Computed values

CsAgPdSe2 (Imm2) by HSE06 => electron band mass 0.31 mₑ
Ag2Te2S (C2/m), +1.5% uniaxial strain along [010] by r2SCAN => density of states within about 0.2 eV of the Fermi energy 0.441 states/eV per atom, energy difference ΔE with respect to the unstrained lattice 0.476 meV/atom, uniaxial tensile stress (negative in compression) 0.364 GPa
CoCuSe₂ (P4̄m2, tetragonal) by r2SCAN+rVV10 (remark: not the ground state; doubtful) => E_f -0.15 eV atom⁻¹
TiIn₂KCl₆ (R3, rhombohedral) by PBEsol => a 7.445 angstrom, c-axis lattice parameter 17.99 angstrom, mass density 3.054 g/cm^3, mean nearest-neighbour distance 2.599 angstrom
Ga₂AuCuLa (I4̄m2, tetragonal) by r2SCAN => E_f -0.60 eV atom⁻¹
Sc₈Si (I4/mmm, tetragonal), using the Hf₈Si cell parameters by MACE-MPA-0 (machine-learned potential) => bulk elastic modulus 75 GPa
MoCuO₄ (Cmcm, orthorhombic), [100] axis strained by +2.4%, remaining dimensions unchanged by HSE03 => maximum local spin moment 0.767 Bohr magnetons
Ru₂VTi₃Si₄ (Amm2, orthorhombic), uniaxial strain ε = -1.5% along [010] by r2SCAN => magnetic moment 0.11 μB per atom